First-principles data

- Ti2CuAl3 (space group P63/mmc), (10-10) surface, 4.4 Å film: EAM (force field) surface energy 1.09 J/m²
- Zr2TiAu (space group P4/mmm), (110) slab, thickness t = 4.4 Å: DFT-r2SCAN surface energy 1.59 J/m²
- ZnTa2O6 (space group P42/mnm), (001) slab, thickness t = 13.7 Å: DFT-PBEsol surface energy 2.06 J/m²
- La2RhPtP2 (space group P-6m2), (11-20) slab, thickness t = 8.3 Å: DFT-HSE06 (remark: doubtful: it includes the strain energy of another functional's geometry) surface energy 1.36 J/m²
- Hf4CN3 (space group P-3m1), (10-10) slab, thickness t = 10.9 Å: PET-MAD-S 1.6 (machine-learned potential) surface energy 2.63 J/m²
- Mg2Sc2Pd (space group I4/mmm), (110) slab, thickness t = 6.9 Å: SevenNet-l3i5 (machine-learned potential) surface energy 0.72 J/m²
- CsRbTlSb (space group Imm2), (100) slab, thickness t = 9.2 Å: DFT-r2SCAN surface energy 0.21 J/m²
- YFeB (space group P4/nmm), (100) slab, thickness t = 8.8 Å: SevenNet-l3i5 (machine-learned potential) surface energy 1.50 J/m²
- PtPd4Cu4 (space group I4/mmm), (001) slab, thickness t = 5.6 Å: DFT-PBEsol surface energy 1.90 J/m²
- Ta8Au (space group I4/mmm), (001) slab, thickness t = 5.1 Å: EAM (force field) surface energy 2.11 J/m²
- MgAgCu2 (space group I-4m2), (100) surface, 9.6 Å film: r²SCAN+D4 surface energy 1.42 J/m²
- ZrW4Mo5 (space group P4/mmm), (110) slab, thickness t = 4.5 Å: EAM (force field) surface energy 2.35 J/m²
- HfCoSi (space group I4/mmm), (100) slab, thickness t = 5.5 Å: MACE-MPA-0 (machine-learned potential) surface energy 2.31 J/m²
- CrPd2Au6 (space group C2/m), (010) surface, 4.0 Å film: DFT-PBEsol (remark: not the ground state) surface energy 1.50 J/m²
- MgCd2Se3 (space group P-3m1), (10-10) surface, 13.7 Å film: LAK (remark: doubtful: it includes the strain energy of another functional's geometry) surface energy 0.55 J/m²
- WMoSi2C4 (space group P3m1), (11-20) surface, 7.7 Å film: DFT-PBEsol surface energy 2.25 J/m²
- Ta2WSi2 (space group P4/mbm), (100) slab, thickness t = 13.1 Å: optB88-vdW (remark: doubtful: it includes the strain energy of another functional's geometry) surface energy 2.37 J/m²
- Y2N (space group R-3m), (10-11) slab, thickness t = 8.9 Å: MACE-MPA-0 (machine-learned potential) surface energy 1.05 J/m²
- CrPdAs (space group P-62m), (10-10) slab, thickness t = 11.2 Å: DFT-PBEsol surface energy 1.26 J/m²
- ordered IrIn0.2Al0.8 (space group P4/mmm), (110) slab, thickness t = 8.4 Å: DFT-r2SCAN surface energy 2.10 J/m²
- MnIr5 (space group Cmmm), (010) slab, thickness t = 11.4 Å: DFT-PBEsol surface energy 3.16 J/m²
- ordered Mg0.2Cd0.8Se0.4Te0.6 (space group Cm), (010) slab, thickness t = 8.9 Å: HISS (remark: doubtful: it includes the strain energy of another functional's geometry) surface energy 0.30 J/m²
- MoPt3Pd3 (space group P63/m), (0001) slab, thickness t = 9.0 Å: DFT-r2SCAN surface energy 1.83 J/m²
- Ta2Al (space group I4/mcm), (101) surface, 5.9 Å film: r²SCAN+SOC surface energy 2.55 J/m²
- MoPd2 (space group R-3m), (0001) slab, thickness t = 6.7 Å: BLYP surface energy 0.67 J/m²
- Nb2Mo (space group I4/mmm), (001) slab, thickness t = 4.9 Å: DFT (LDA) (remark: doubtful: it includes the strain energy of another functional's geometry) surface energy 2.78 J/m²
- Ca4Sn2N (space group I41/amd), (001) slab, thickness t = 21.5 Å: TM (remark: doubtful: it includes the strain energy of another functional's geometry) surface energy 0.68 J/m²
- MgRh2Ni (space group I-4m2), (100) slab, thickness t = 5.6 Å: SevenNet-l3i5 (machine-learned potential) surface energy 1.64 J/m²
- ScIr2Ga4 (space group R-3m), (0001) surface, 20.7 Å film: vdW-DF-cx (remark: doubtful: it includes the strain energy of another functional's geometry) surface energy 1.63 J/m²
- V3Mo (space group Immm), (100) slab, thickness t = 9.0 Å: r²SCAN+rVV10 surface energy 3.35 J/m²
- IrCu (space group P4/nmm), (100) slab, thickness t = 10.8 Å: PET-OMat-S (machine-learned potential) surface energy 2.25 J/m²
- orthorhombic LaYO3, (001) slab, thickness t = 8.8 Å: DFT-PBEsol surface energy 1.15 J/m²